We ran r2SCAN on TiPd4Cu in C2/m and found that its Ti-3d N(EF) per eV per Ti atom is 0.80, its Pd-4d N(EF) per eV per Pd atom is 0.21 and its Cu-3d N(EF) per eV per Cu atom is 0.11.

When Ti2NbB6 in P6/mmm is calculated with r2SCAN, the Ti-3d N(EF) per eV per Ti atom is 0.57, the Nb-4d N(EF) per eV per Nb atom is 0.49 and the B-2p N(EF) per eV per B atom is 0.057.

When Sr8Bi2Sb3 in Cmmm is calculated with r2SCAN+rVV10, the Sr-4d N(EF) per eV per Sr atom is 0.25, the Bi-6s N(EF) per eV per Bi atom is 0.016, the Bi-6p N(EF) per eV per Bi atom is 0.070, the Sb-5s N(EF) per eV per Sb atom is 0.031 and the Sb-5p N(EF) per eV per Sb atom is 0.052.

We ran r2SCAN on TiNb2Pd8 in C2/m and found that its Ti-3d N(EF) per eV per Ti atom is 0.90, its Nb-4d N(EF) per eV per Nb atom is 1.11 and its Pd-4d N(EF) per eV per Pd atom is 0.24.

When Zr2TaB6 in P6/mmm is calculated with r2SCAN, the Zr-4d N(EF) per eV per Zr atom is 0.38, the Ta-5d N(EF) per eV per Ta atom is 0.53 and the B-2p N(EF) per eV per B atom is 0.076.

When Y3Rh8Pd in R3m is calculated with r2SCAN, the Y-4d N(EF) per eV per Y atom is 0.23, the Rh-4d N(EF) per eV per Rh atom is 1.05 and the Pd-4d N(EF) per eV per Pd atom is 0.84.

We ran r2SCAN on CaNi4Ga2 in P42/mnm and found that its Ca-3d N(EF) per eV per Ca atom is 0.23, its Ni-3d N(EF) per eV per Ni atom is 0.68, its Ga-4s N(EF) per eV per Ga atom is 0.081 and its Ga-4p N(EF) per eV per Ga atom is 0.32.

When La3Cu2Si3 in Cmcm is calculated with r2SCAN, the La-5d N(EF) per eV per La atom is 1.38, the La-4f N(EF) per eV per La atom is 0.084, the Cu-3d N(EF) per eV per Cu atom is 0.12 and the Si-3p N(EF) per eV per Si atom is 0.28.